Computed values

- zinc-blende Si₀.₅Ge₀.₅, at 6 GPa: DFT-r2SCAN V/N 20.0 A^3/atom
- Si₄C₃Ge (#215): BEEF-vdW V/N 12.9 A^3/atom